wurtzite MgSe [P6_3mc], As at the Se position (As_Se) | DD-RSH-CAM (remark: further charges may be stable) | (+1/+3) CTL above the VBM 1.11 eV | (+1/+3) CTL below the CBM 3.52 eV | (0/+1) CTL above the VBM 1.45 eV | (0/+1) CTL below the CBM 3.18 eV | (−1/0) CTL above the VBM 2.15 eV | (−1/0) CTL below the CBM 2.48 eV